Computed values

We ran transition-state theory on HSE06-D3(BJ)//r²SCAN+rVV10 on trimethylaluminium adsorbed on a full inhibitor layer of acetic acid (bound by AcOH + OH* → C2H3O2* + H2O; 3.4 per nm²) on amorphous SiO₂ film surface with an areal OH density of 4.1/nm² (10 Pa gas pressure, 1.45 nm² cell) (remark: not checked against measurements; one patch of a glass that a learned potential made; the slab has a lower form; with estimated vibrations) and found that its log10 of the equilibrium fractional coverage by the intact molecule, ignoring reactions (250 °C) is -3.3.